Calculated properties

## α-quartz SiO2, Al-As pair (Al_Si–As_Si), ground-state structure at each charge state q
HSEsol results
remark: the pair may not be bound; not checked against measurements
(0/2−) charge transition level above the VBM: 5.50 eV
∂(ε(0/-2) − E_VBM)/∂P: 69 meV/GPa
pressure dependence of the (0/-2) level depth below E_C, d(E_C − E_T)/dP: 35 meV/GPa

## amorphous In-Ga oxide (In:Ga = 2:1), O atom (of a hydroxyl; neighbours In at 2.23 Å (which has 6 O), In at 2.26 Å (5 O); H at 0.971 Å; 0.97 Å from the defect) at interstitial H (charge +1; as a hydroxyl; nearest metals In at 2.6 Å, In at 2.6 Å, In at 2.8 Å, Ga at 2.8 Å and Ga at 3.0 Å), 1 eV broadening, energy scale calibrated to ZnO's measured peak
LAK with a full core hole on r2SCAN geometries results
remark: such values missed their lab check; a learned potential made the glass
O K-edge onset energy (σ = 0.25 Mb): 532.77 eV
center of gravity of the O K-edge absorption from 528 to 548 eV: 538.78 eV
O K-edge XAS peak position (1st of 3 peaks): 535.2 eV
O K-edge XAS peak position (peak 2 of 3): 538.8 eV
O K-edge absorption peak energy (3rd of 3 peaks): 546.2 eV

## AlN, Sc-H pair (Sc_Al–H_i), charge state +1
DFT (r2SCAN) results
remark: such values missed their lab check
initial-state N 1s core-level shift (CLS) in binding energy vs. pristine bulk, mean over 2 atoms 3.3 Å from the defect centre: 0.62 eV

## hydrogen-covered silicon (001)-2×1 surface containing nonrebonded SB steps, reaction BH3(g) + H* → BH2* + H2(g) (exchange with a surface group; the two bonds swap partners) at a surface Si atom at a step's edge, 4.73 nm² supercell
HSE06-D3(BJ)//r2SCAN+rVV10 results
remark: not checked against measurements; a higher saddle may lie on the way; the saddle covers only a later part of the step; the saddle covers only part of the step
E_b,rev referenced to the adsorbed products: 0.12 eV

## single Pd atom adsorbed on clean NiAl(110), not reacted with the substrate
r2SCAN+rVV10 results
remark: this method missed its lab check
binding energy relative to the free atom (positive = bound): 4.22 eV

## reaction Al(iPr-amd)(CH3)2* → Al(iPr-amd)(CH3)* + CH3* on Al/Cu-terminated θ-CuAl2(101), iPr-amd: N,N'-diisopropylacetamidinate
rev-vdW-DF2 results
remark: this method missed its lab check; an earlier saddle may be higher; no saddle was found on the path
proposed-path barrier height above the adsorbed initial state: 0.30 eV
top of the proposed energy profile, with the gas-phase reactant as the zero of energy: -0.70 eV

## wurtzite GaN with 16.7% Sr and 16.7% Sn on the cation sublattice, zero pressure, one Ga32Sr8Sn8N48 SQS
r2SCAN+rVV10 results
remark: not checked against measurements; the gap is narrow, which makes responses unsure
clamped static relative permittivity perpendicular to the c axis: 11.94
ε_33^S (static): 15.11

## unterminated a-Al2O3 slab, etch step (*Cl)(*O)(*OH)2AlCl2 → the surface without it + AlCl3(g) (AlCl3 leaving; once the site has reacted with 3 HCl), at the Al that starts bonded to O at 1.87, O at 1.94, O at 1.99, Cl at 2.25, Cl at 2.35 and Cl at 2.43 Å, whose 1.94 Å bond breaks, whose 1.87 Å bond breaks, whose 1.99 Å bond breaks, 1.11 nm² cell
HSE06-D3(BJ)//r2SCAN+rVV10 results
remark: one patch of a glass that a learned potential made
computed band gap of the thin slab before the reaction step, including surface states: 4.69 eV
E_HOMO − E_vac of the slab before reaction: -8.31 eV
E_LUMO − E_vac of the slab before reaction: -3.62 eV
computed gap between the highest occupied and lowest unoccupied levels of the thin slab, surface states included, after the step and loss of any gaseous product: 5.29 eV
highest occupied eigenvalue of the reacted slab, referenced to the vacuum level, with no gas-phase products present: -7.61 eV
vacuum-aligned lowest unoccupied level of the product slab, free of gaseous products: -2.32 eV

## TaN in P-6m2, free-standing 3.05 nm thick (10-10) film, 24 atomic layers, unlike faces with the top one Ta-terminated, 300 K, current along [0001]
PBEsol + non-self-consistent spin-orbit coupling on rescaled r2SCAN geometries results
remark: not checked against measurements
G_ball/W (ΔE_F = -0.2 eV): 10.9 G₀/nm
G_ball/W (ΔE_F = -0.1 eV): 10.3 G₀/nm
G_ball/W (ΔE_F = +0.1 eV): 5.56 G₀/nm
G_ball/W (ΔE_F = +0.2 eV): 4.74 G₀/nm

## gaseous SiF3(O2CH), name: trifluoro(formato)silane
G0W0@ωB97X-D3(BJ)//ωB97X-D3(BJ) results
IE of occupied level 1, numbered from the top with degenerate levels merged: 12.3 eV
IE of occupied level 2, numbered from the top with degenerate levels merged: 13.5 eV
IE of occupied level 3, numbered from the top with degenerate levels merged: 14.7 eV
IE of occupied level 4, numbered from the top with degenerate levels merged: 16.2 eV
IE of occupied level 5, numbered from the top with degenerate levels merged: 16.5 eV
IE of occupied level 6, numbered from the top with degenerate levels merged: 17.3 eV

## near-interface H_i at the GaAs(110)/HfO2 interface, 6.2 Å into the GaAs from interface 2, the lower (110) face of GaAs against HfO2, bonded to 1 As + 1 Ga at charge +1, bonded to 1 Ga at charge -1
HISS results
remark: one site in one model; a metastable level in HSE06; the same calculation in HSE06 missed its lab check
0/-1 trap level above the GaAs valence band edge: 0.57 eV

## bond-breaking step CH3CH(CH3)OH* → CH3CH(CH2)OH* + hydrogen adatom on rhodium (111) with a preadsorbed CH2CHCH2 density of 3.0 nm⁻², supercell area of 1.01 nm²
rev-vdW-DF2 results
remark: this method missed its lab check on clean surfaces' barriers
barrier height from the adsorbed reactant to the transition state: 0.86 eV

## amorphous SiO2 with one OH group per six Si atoms (Si36O75H6 model), reaction Si-O + H2S → Si-SH + H-O of one molecule with one Si-O bond, one bond chosen for product stability, 1.61 Å long, coordination 4 O at the attacked Si and 2 Si at the leaving O, angle at that O 141°
r2SCAN+rVV10 results
remark: this method missed its lab check on reaction energies; the glass is a bond-switching model
change in Gibbs free energy on reaction at 1 bar per gaseous species and 25 °C: 0.75 eV
change in Gibbs free energy on reaction at 1 bar per gaseous species and 400 °C: 1.35 eV
change in Gibbs free energy on reaction at 1 bar per gaseous species and 900 °C: 2.09 eV

## ZnTe in F-43m, Sb on Zn's site, net spin 1 μB at charge +2 and 0 μB at charge +1
DD-r2SCAN results
remark: such values missed their lab check
vertical photoluminescence energy for electron capture at charge +2: 2.10 eV
vertical photoionization energy for electron emission from charge state +1: 2.47 eV
vertical photoionisation energy for hole release from charge state +2: 0.39 eV

## wurtzite ZnO in P63mc, S on O's site next to a vacancy of Zn, charge +1, spin 1/2, about C1 symmetry, nucleus: Zn with 3 O at 1.92 to 1.93 Å and 1 S at 2.69 Å, 2.69 Å from the atom with the most spin
PBEsol on HSE06 geometries results
remark: the isotropic part lacks core polarization
isotropic part of the zinc-67 hyperfine coupling: 15.0 MHz
axial component (A∥ − A_iso)/2 of the ⁶⁷Zn hyperfine tensor: 4.34 MHz

## Ir(acac)3 adsorbate on the (111) face of Ir bearing an adlayer of 23.0 boron atoms per square nanometer, 1.61 nm² cell, acac: acetylacetonate
rev-vdW-DF2 results
remark: this method missed its lab check on clean surfaces; the layer has a lower arrangement that the search missed; the search may have missed a lower arrangement of the layer
E_ads (negative if bound): -2.00 eV

## a Ga dangling bond (backed by three N) with added H near the interface of HfO2 on GaN(0001), 0.7 Å into the GaN from interface 1, the Ga face, (0001), of GaN against HfO2
DFT (r2SCAN) results
remark: one site in one model; a lower structure may be missing; a form with H as a separate proton is probably lower; not checked against measurements
energy required to remove the H atom to a free neutral atom at fixed defect charge 0: 3.54 eV
energy cost of removing the bound H as a free atom with the Fermi energy at the valence band edge E_v of GaN: 1.35 eV

## cubic RuAl in Pm-3m, F-O pair (F off-centre on a vacant Ru site and interstitial O), CsCl type structure, 108-site supercell, 5.41 Å apart, sharing no host neighbours, F beside 2 Al, O beside 2 Al and 1 Ru
DFT (r2SCAN) results
shortest oxygen-aluminum distance: 1.80 Å

## bare CoSi2(111), ending in a Si-Co-Si trilayer, recoil ejection of Si from the surface, kick along the outward normal to the Si atom, which has 3 Si-Si and 3 Si-Co bonds to the surface and is outermost, 1.10 nm² cell at 0 K
DFT (r2SCAN) results
remark: not checked against measurements
energy required to fully detach neutral Si without re-optimisation of any atomic positions: 6.19 eV

## α-PbO2-type TiO2 with 1 Ga for Ti and 1 P for Ti in 8 formula units, lowest arrangement found, stress-free
r2SCAN+rVV10 results
remark: this method missed its lab check; these methods wrongly put other TiO2 phases below rutile; the α-PbO2-type cell's phonons weren't tested
energy with the rutile phase taken as zero: -4.4 meV per formula unit

## unsupported 6-cation-layer (010) slab cleaved from ferroelectric o-ZrO2 (Pca21), polar axis along c, 2 HF adsorbed on each surface per 27 Å² cell
r2SCAN+rVV10 results
remark: not checked against measurements; the bare film is only metastable; sensitive to the arrangement of H
Δ(E_vac − E_VBM) relative to the bare film (bulk VBM, mean of the two faces): 0.26 eV

## monoclinic HfO2 in P2_1/c, F-Y pair (F_O–Y_Hf), ground-state structure at each charge state q
hybrid DFT (HSE06) results
remark: the supercell may bias an open shell's anisotropy; not checked against measurements
P_min (q = +1, E_F at VBM), lowest principal value of the elastic dipole tensor P_ij (P > 0 for expansion): 6.4 eV
intermediate principal value of the elastic dipole tensor (positive = expansive) for charge state +1, Fermi level at the VBM: 10.3 eV
elastic dipole tensor, max. principal value (q = +1, E_F at VBM, > 0 for expansion): 10.6 eV

## a single Pt adatom on Ag(111) under 3% of biaxial tension
transition-state theory on RPBE with r2SCAN+rVV10's prefactor results
remark: not checked against measurements; only a scale, as the barrier is under 3 kT
k_hop per path along the easiest direction (T = 25 °C): 3e+11 s⁻¹
k_hop per path along the easiest direction (T = 100 °C): 4.4e+11 s⁻¹
k_hop per path along the easiest direction (T = 250 °C): 6.9e+11 s⁻¹
k_hop per path along the easiest direction (T = 400 °C): 8.7e+11 s⁻¹

## TaB2 in P6/mmm, interstitial Pt
DFT (r2SCAN) results
remark: not checked against measurements; the ideal crystal is unstable in this method; it pushes an atom of B off its site
heat of solution of Pt from bulk platinum: 6.47 eV

## monolayer PtS2 on a polar monolayer of CuGaP2Se6, √3×√3 on 1×1 cells, rotated by 30°, the polar layer strained to fit, the polar layer's dipole towards PtS2, which lies on its side with the Cu
rev-vdW-DF2 results
remark: not checked against measurements; the polarity is only the starting one, as the polar layer doesn't keep both
E_VBM − E_vac (top side): -5.525 eV
conduction band minimum relative to the top vacuum level: -4.872 eV

## W substituting for Ga, with F added, near the a-HfO2/a-InGaZnO4 interface, 6.1 Å into the a-InGaZnO4 from interface 1
hybrid DFT (HSE06) results
remark: one site in one model; includes a wider rearrangement of the stack; an unsure charge correction; not checked against measurements
energy of reaction for passivation, atoms referenced to F2 molecules, Fermi energy at midgap of a-InGaZnO4 (negative = exothermic): -1.41 eV
DFT reaction energy of HF passivation with 1/2 H2 by-product, E_F at mid-gap in amorphous InGaZnO4 (negative values exothermic): 1.49 eV

## gaseous ZrCl3(NiPr2), name: trichloro(diisopropylamido)zirconium
ωB97M-V//ωB97X-D3(BJ) results
N 2p contribution to the orbital from which the electron is removed in vertical ionisation: 61 %
C 2p contribution to the orbital from which the electron is removed in vertical ionisation: 15 %
Zr 4d contribution to the orbital from which the electron is removed in vertical ionisation: 10 %
Cl 3p contribution to the orbital from which the electron is removed in vertical ionisation: 6 %
rms radius of the hole orbital for vertical ionization: 1.8 Å

## amorphous InGaO_x (In/Ga = 1/5), In atom (neighbours O at 2.13, 2.13, 2.13, 2.14, 2.25 and 2.35 Å; nearest metal Ga at 3.15 Å; 4.86 Å from the defect) at an O vacancy holding one H (charge 0; as H on metal; the missing O was bonded to 1 In and 2 Ga; nearest metals Ga at 1.7 Å, In at 1.9 Å, Ga at 2.3 Å, Ga at 3.3 Å and In at 3.4 Å)
HSE06 on r2SCAN geometries results
remark: a learned potential made the glass; this form is never the stable one in HSE06
atomic s spin population ρ_s in the PAW sphere: 0.003 electrons
p-electron spin moment of the atom within its PAW sphere: 0.002 electrons
on-site d spin population (PAW sphere): 0.001 electrons

## Hf atom dissolved interstitially in amorphous Ta4N, initial guess: largest voids, structure relaxed, mean across sites
DFT (r2SCAN) results
remark: not checked against measurements; a learned potential made the glass
incorporation energy with respect to bulk Hf: 0.03 eV

## bond-breaking step CH3CH2I* → CH2CH2I* + hydrogen adatom on molybdenum (110) with a preadsorbed CH2CHCHCH2 density of 1.8 nm⁻², supercell area of 1.12 nm²
harmonic transition-state theory on optB88-vdW//rev-vdW-DF2 results
remark: the same calculation in rev-vdW-DF2 missed its lab check on clean surfaces' barriers; an adsorbed state may be short-lived; the layer has a lower arrangement that the search missed; the saddle is mainly another motion than the bond's breaking; further bonds break past the saddle
log10 of the reverse rate constant in s⁻¹ at 300 °C, per site at unit coverages: 8.3

## 2H-WSe2 in P63/mmc, Ti on W's site, net spin 0 μB at charge 0 and 1 μB at charge -1
HISS results
remark: the spin is unsure; such values missed their lab check
Franck–Condon relaxation energy in charge state 0 after a vertical transition from charge state -1: 0.06 eV
mean number of phonons emitted (Huang–Rhys factor) on relaxing in charge state 0 from the charge -1 geometry: 3.3
effective vibrational energy ħΩ of the charge 0 state along the 0/-1 configuration coordinate: 17 meV
Franck–Condon relaxation energy in charge state -1 after a vertical transition from charge state 0: 0.07 eV
mean number of phonons emitted (Huang–Rhys factor) on relaxing in charge state -1 from the charge 0 geometry: 3.8
effective vibrational energy ħΩ of the charge -1 state along the 0/-1 configuration coordinate: 17 meV

## amorphous GaZnO_x (Ga/Zn = 5/1), O atom (bonded to 2 Ga at 1.79 to 1.83 Å), quenched sample no. 5, free of defects
r2SCAN with semicore states results
remark: such values missed their lab check; a learned potential made the glass
nuclear quadrupole coupling constant C_Q of ¹⁷O: -4.93 MHz